Computed values

At the dielectric-dependent range-separated hybrid r2SCAN level, Ta_W defect in a free-standing 2H-WSe2 monolayer (remark: depends on the cell's size; such values missed their lab check) shows an acceptor ionization energy (−/0) of 0.82 eV, a (−/0) acceptor level below the conduction band of 1.76 eV and a position of the 0/-1 defect transition level relative to E_vac of -4.95 eV.
At the rev-vdW-DF2 level, the elementary step SiI3N(C(CH3)(NCH3))(CH3)* → SiI3* + Me-amd* on NiSi(111) with mixed Ni/Si termination (Me-amd: N,N'-dimethylacetamidinate) (remark: not checked against measurements; a lower, chelated state may have been missed) shows a surface reaction energy ΔE, each adsorbate in its own cell of -1.98 eV.
According to ωB97M(2)//PBE0-D3(BJ), the gas-phase reaction CuCl(thf) → CuCl + THF (thf: tetrahydrofuran) (remark: this method missed its lab check) has a reaction enthalpy for bond cleavage at 298 K of 154.4 kJ/mol.
According to rev-vdW-DF2, CH3NC(CH2)NCH2(ads) → CH3NC(CH2)N(ads) + CH2(ads) on NiSi2(111) with Si termination has a C-N bond length in the transition state (breaking bond) of 2.00 Å, a ν_imag of the transition state (magnitude, slab frozen) of 358 cm⁻¹, a net Bader charge of the adsorbate at the transition state of -2.32 e and a ΔZPE‡ (forward) of -0.07 eV.